| compound | space group | system | functional | remark | isotropic part of the ⁸⁹Y hyperfine tensor [MHz] | ⁸⁹Y dipolar hyperfine coupling constant T (A∥ = A_iso + 2T) [MHz] |
|---|---|---|---|---|---|---|
| cubic yttrium(III) oxide | Ia-3, #206 | Ge–O complex (Ge_{Y}–O_{i}), charge 0, spin 1/2, on the Y site with 6 O at a mean 2.28 Å, about C1 symmetry, nucleus: Y with 7 O at 2.18 to 2.61 Å, 2.18 Å from the atom with the most spin | DD-PBE0 on HSE06 geometries | this charge is never the stable one; the isotropic part lacks core polarization | 2.95 | -0.46 |